| formula | symmetry | method | enthalpy of formation [eV atom⁻¹] |
|---|---|---|---|
| LaRu2Sb2 | I4/mmm | PET-OMat-S (machine-learned potential) | -0.47 |